Formula  System  Method  Remark  Dissociation energy (T = 0 K) [eV]
dissociation of gas-phase SnBrI3⁺ into SnI3⁺ and Br  -  ωB97M-V//ωB97X-D3(BJ)  not checked against measurements  1.23
gas-phase dissociation AlMe3(OMe2)⁺ → AlMe2(OMe2)⁺ + CH3  -  ωB97M-V//ωB97X-D3(BJ)  not checked against measurements  0.48
dissociation of gas-phase BCl(OH2)⁺ into B(OH2)⁺ and Cl  -  ωB97M-V//ωB97X-D3(BJ)  not checked against measurements  3.92
fragmentation of gas-phase Cu(CO)3⁺ to CO⁺ and neutral Cu(CO)2  -  ωB97M-V//ωB97X-D3(BJ)  not checked against measurements  9.20
the gas-phase dissociation TMCTS⁺ → C4H15O4Si4 (SMILES C[Si]1O[SiH](C)O[SiH](C)O[SiH](C)O1) + H⁺  parent molecule: 2,4,6,8-tetramethylcyclotetrasiloxane  ωB97M-V//ωB97X-D3(BJ)  not checked against measurements  8.17
gas-phase dissociation Ti(MeCp)F3⁻ → TiF3⁻ + MeCp  -  ωB97M-V//ωB97X-D3(BJ)  not checked against measurements  3.26
gas-phase dissociation TiCpCl3⁻ → TiCl3 + Cp⁻  -  ωB97M-V//ωB97X-D3(BJ)  not checked against measurements  3.58
gas-phase fragmentation of precursor ion [CF3OCF3]⁻ (a loose complex) to product ion [CF3OCF2]⁻ by neutral loss of F  parent molecule: bis(trifluoromethyl) ether  ωB97M-V//ωB97X-D3(BJ)  not checked against measurements  3.29